AM05 gives the neutral point defect Vac$_{\mathrm{Si}}$ in beta-Si$_3$N$_4$ (space group P6$_3$/m) (28-atom cell) (remark: doubtful: the moment doesn't fit the electron count, so bands are partly filled on this k-mesh) a net μ$_{spin}$ per cell of 3.448 μB and a maximum spin magnetic moment on a single atom of 0.887 μB.

PBEsol predicts that the point defect Cu$_{\mathrm{Ca}}$ (6-fold site) in Ca$_2$AsCl (space group P3m1) (under +1.5% of biaxial strain in the (0001) plane (on the ordered crystal's own axes), 1 in 18) (remark: doubtful) has a net μ$_{spin}$ per cell of 1 μB.

PBEsol predicts that the point defect C$_{\mathrm{N}}$ (site 3 of 3) in Al$_5$GaN$_6$ (space group P31m) (16.7% C) has a net μ$_{spin}$ per cell of 1 μB and a maximum spin magnetic moment on a single atom of 0.279 μB.

r2SCAN predicts that the point defect Hg$_{\mathrm{In}}$ in CdInAlO$_4$ (space group R3m) (under +1.5% of biaxial strain in the (0001) plane (on the ordered crystal's own axes), 1 in 4) has a net μ$_{spin}$ per cell of 1 μB and a maximum spin magnetic moment on a single atom of 0.143 μB.

r2SCAN predicts that the point defect Ru$_{\mathrm{Ga}}$ in GaP (space group P3m1) (1 in 18) (remark: doubtful) has a net μ$_{spin}$ per cell of 0.250 μB and a maximum spin magnetic moment on a single atom of 0.100 μB.

PBE+D3(BJ) gives a neutral Al vacancy in wurtzite AlN (space group P63mc) (36-atom cell) a net μ$_{spin}$ per cell of 3.001 μB and a maximum spin magnetic moment on a single atom of 0.417 μB.

r2SCAN predicts that Ni substituting for Au in AgAuO (space group Cmme) (1 in 8) has a net μ$_{spin}$ per cell of 1 μB and a maximum spin magnetic moment on a single atom of 0.866 μB.

PBEsol gives the point defect H$_{\mathrm{O}}$ (next to 1 Mo) in ordered W$_{0.5}$Mo$_{0.5}$O$_3$ (space group P4mm) (1 in 24) (remark: doubtful) a net μ$_{spin}$ per cell of 0.474 μB and a maximum spin magnetic moment on a single atom of 0.093 μB.

PBEsol gives the neutral point defect Vac$_{\mathrm{Ge}}$ (site 3 of 3) in ordered Sn$_{0.5}$Ge$_{1.5}$SiN$_4$ (space group Pm) (28-atom cell) a net μ$_{spin}$ per cell of 4 μB and a maximum spin magnetic moment on a single atom of 0.672 μB.

LDA predicts that a neutral As vacancy in Li6SbAs (space group R-3m) (32-atom cell) (remark: doubtful: the moment doesn't fit the electron count, so bands are partly filled on this k-mesh) has a net μ$_{spin}$ per cell of 0.871 μB and a maximum spin magnetic moment on a single atom of 0.017 μB.

r2SCAN predicts that a neutral Zn vacancy in ZnSiCl6 (space group R-3) (32-atom cell) has a net μ$_{spin}$ per cell of 2 μB and a maximum spin magnetic moment on a single atom of 0.127 μB.

r²SCAN+rVV10 gives the point defect Sb$_{\mathrm{Ge}}$ in ordered Ge$_{1.5}$Si$_{1.5}$N$_4$ (space group P-6) (1 in 6) (remark: doubtful) a net μ$_{spin}$ per cell of 1 μB.

PBEsol gives the neutral point defect Vac$_{\mathrm{Ge}}$ (site 1 of 3) in ordered Sn$_{0.25}$Ge$_{0.75}$O$_2$ (space group P2) (24-atom cell) a net μ$_{spin}$ per cell of 4 μB and a maximum spin magnetic moment on a single atom of 0.348 μB.

SCAN predicts that the neutral point defect Cu$_{\mathrm{i}}$ in Na3As-type Na$_3$Sb (24-atom cell) (remark: doubtful: the moment doesn't fit the electron count, so bands are partly filled on this k-mesh) has a net μ$_{spin}$ per cell of 0.811 μB and a maximum spin magnetic moment on a single atom of 0.013 μB.

rVV10 gives a neutral Ge vacancy (site 3 of 3) in Ge3BrI5 (space group P3m1) (36-atom cell) (remark: doubtful: the moment doesn't fit the electron count, so bands are partly filled on this k-mesh) a net μ$_{spin}$ per cell of 1.078 μB and a maximum spin magnetic moment on a single atom of 0.088 μB.

PBEsol gives the point defect Cl$_{\mathrm{O}}$ (site 2 of 4) in ordered Si$_{0.25}$Ge$_{0.75}$O$_2$ (space group C2) (6.25% Cl) a net μ$_{spin}$ per cell of 1 μB and a maximum spin magnetic moment on a single atom of 0.218 μB.

PBE gives the neutral point defect Vac$_{\mathrm{Sn}}$ in ZnSnP$_2$ (space group P-4m2) (32-atom cell) (remark: doubtful: the moment doesn't fit the electron count, so bands are partly filled on this k-mesh) a net μ$_{spin}$ per cell of 0.666 μB and a maximum spin magnetic moment on a single atom of 0.065 μB.

PBE predicts that the neutral point defect H$_{\mathrm{i}}$ in GeSi$_2$N$_4$ (space group P2$_1$/m) (28-atom cell) (remark: doubtful: the moment doesn't fit the electron count, so bands are partly filled on this k-mesh) has a net μ$_{spin}$ per cell of 0.833 μB and a maximum spin magnetic moment on a single atom of 0.144 μB.

LDA predicts that the neutral point defect Na$_{\mathrm{Ta}}$ in ordered NaTa$_{0.5}$Nb$_{0.5}$O$_3$ (space group R-3) (40-atom cell) has a net μ$_{spin}$ per cell of 4 μB and a maximum spin magnetic moment on a single atom of 0.387 μB.

AM05 gives the neutral point defect F$_{\mathrm{i}}$ in Mg$_2$TiGeO$_6$ (space group R3) (40-atom cell) a net μ$_{spin}$ per cell of 1 μB and a maximum spin magnetic moment on a single atom of 0.173 μB.

PBE gives the neutral point defect Vac$_{\mathrm{Rh}}$ in RhF$_3$ (space group R-3c) (32-atom cell) a net μ$_{spin}$ per cell of 2.996 μB and a maximum spin magnetic moment on a single atom of 0.587 μB.

LDA gives the neutral point defect Vac$_{\mathrm{Si}}$ (site 2 of 3) in a sheet of Si$_3$H (32-atom cell) (remark: doubtful) a net μ$_{spin}$ per cell of 0.137 μB and a maximum spin magnetic moment on a single atom of 0.008 μB.

PBE+D3(BJ) gives the point defect Sb$_{\mathrm{Se}}$ (site 3 of 4) in ordered GaTe$_{0.5}$Se$_{0.5}$ (space group P3m1) (1 in 12) (remark: doubtful) a net μ$_{spin}$ per cell of 0.118 μB and a maximum spin magnetic moment on a single atom of 0.019 μB.

PBE gives the neutral point defect Mg$_{\mathrm{i}}$ in Mg$_3$MnTe$_4$ (space group P-4m2) (32-atom cell) a net μ$_{spin}$ per cell of 0.001 μB and a maximum spin magnetic moment on a single atom of 4.014 μB.